## monoclinic HfO2 [#14], complex of N substituting for O and Ca substituting for Hf, charge 0, spin 1/2, on the O site with 3 Hf at a mean 2.08 Å, about C1 symmetry, nucleus: O with 3 Hf at 2.02 to 2.12 Å, 2.61 Å from the atom with the most spin
r2SCAN on HSE06 geometries results
remark: in a test radical the isotropic part was over 25% off the all-electron value
isotropic ¹⁷O hyperfine coupling a: -5.10 MHz
axial ¹⁷O hyperfine coupling b (A∥ = a + 2b): -2.98 MHz

## monoclinic ZrO2 [#14], Ir substituting for Zr, charge 0, spin 1/2, about C1 symmetry, nucleus: O with 1 Ir at 1.98 Å and 2 Zr at 2.08 to 2.11 Å, 1.98 Å from the atom with the most spin
DD-PBE0 on HSE06 geometries results
isotropic ¹⁷O hyperfine coupling a: -2.13 MHz
axial ¹⁷O hyperfine coupling b (A∥ = a + 2b): -4.53 MHz
quadrupole coupling eQVzz/h of ¹⁷O: -5.46 MHz
net spin on the atom (in its Voronoi cell): 0.019 electrons

## alpha-Al2O3 [#167], complex of F substituting for O and F substituting for O, charge -1, spin 1/2, about C1 symmetry, nucleus: O with 3 Al at 1.82 to 1.89 Å, 2.45 Å from the atom with the most spin
HSE06 results
remark: this charge is never the stable one
isotropic ¹⁷O hyperfine coupling a: -77.6 MHz
axial ¹⁷O hyperfine coupling b (A∥ = a + 2b): -6.15 MHz
quadrupole coupling eQVzz/h of ¹⁷O: 3.10 MHz
field-gradient asymmetry η: 0.25
net spin on the atom (in its Voronoi cell): 0.048 electrons
net s spin on the atom (in its PAW sphere): 0.008 electrons

## beta-Ga2O3 [#12], complex of a native Ga interstitial and N substituting for O, charge +1, spin 1/2, on the O site with 3 Ga at a mean 1.87 Å, about Cs symmetry, nucleus: O with 4 Ga at 1.95 to 2.06 Å, 1.95 Å from the atom with the most spin, mean of 2 alike
DD-PBE0 on HSE06 geometries results
remark: this charge is never the stable one
isotropic ¹⁷O hyperfine coupling a: -78.4 MHz
axial ¹⁷O hyperfine coupling b (A∥ = a + 2b): -11.4 MHz
quadrupole coupling eQVzz/h of ¹⁷O: -1.14 MHz
net spin on the atom (in its Voronoi cell): 0.075 electrons

## cubic Y2O3, complex of a H interstitial defect and a vacant Y site, charge -1, spin 1/2, on the Y site with 6 O at a mean 2.28 Å, about C1 symmetry, nucleus: O with 3 Y at 2.19 to 2.21 Å and 1 H at 2.34 Å, 3.16 Å from the atom with the most spin
DD-PBE0 on HSE06 geometries results
remark: this charge is never the stable one
isotropic ¹⁷O hyperfine coupling a: -4.44 MHz
axial ¹⁷O hyperfine coupling b (A∥ = a + 2b): -4.05 MHz
quadrupole coupling eQVzz/h of ¹⁷O: -0.81 MHz
net spin on the atom (in its Voronoi cell): 0.022 electrons

## HfZrO4 [Pc], Si on Hf's site next to W on Hf's site, polar orthorhombic phase, Hf and Zr in alternate (001) planes, charge +1, spin 1/2, about C1 symmetry, nucleus: O with 1 W at 2.04 Å, 2 Zr at 2.17 to 2.26 Å and 1 Hf at 2.30 Å, 2.04 Å from the atom with the most spin
DD-PBE0 on HSE06 geometries results
isotropic ¹⁷O hyperfine coupling a: 0.37 MHz
axial ¹⁷O hyperfine coupling b (A∥ = a + 2b): -5.45 MHz
quadrupole coupling eQVzz/h of ¹⁷O: -1.96 MHz
net spin on the atom (in its Voronoi cell): 0.043 electrons

## α-quartz SiO2 [P3221], N on O's site next to Zr on Si's site, charge +2, spin 1/2, about C1 symmetry, nucleus: O with 1 Si at 1.63 Å and 1 Zr at 1.91 Å, 2.76 Å from the atom with the most spin
PBEsol on HSE06 geometries results
isotropic ¹⁷O hyperfine coupling a: -4.58 MHz
axial ¹⁷O hyperfine coupling b (A∥ = a + 2b): -4.17 MHz
quadrupole coupling eQVzz/h of ¹⁷O: -2.56 MHz
net spin on the atom (in its Voronoi cell): 0.028 electrons